{"compound": "pyrite-type magnesium ditelluride", "system": "point defect As_{Te}, sublattice concentration 1/16", "method": "DFT (PBE)", "remark": "doubtful", "net spin moment of the cell [μB]": 0.351, "largest spin moment on one atom [μB]": 0.055}